DFT results

CeCl6MgRb (No. 163) / r2SCAN+U / enthalpy of formation -2.41 eV/atom
Bi2Cs3LaSe6 (No. 12) / r2SCAN+rVV10 / enthalpy of formation -1.31 eV/atom
Sr2GeP2 (P21/c) / r2SCAN+rVV10 / elastic constant C11 95.8 GPa / elastic constant C12 27.1 GPa / elastic constant C13 16.6 GPa / elastic constant C22 84.4 GPa / elastic constant C23 25.6 GPa / elastic constant C33 110 GPa
BaBi2Sc2 (No. 139) / r2SCAN+rVV10 / reflectance trough wavelength 500 nm / reflectance at the local minimum of the reflection spectrum 32 %